Eu3Al2As4 (C2/c): calculated and measured properties

Density
- calculated, r2SCAN+rVV10: 5.91 g/cm³
- experiment: 5.718 g/cm³ (monoclinic, single crystal, 200 K, from X-ray cell)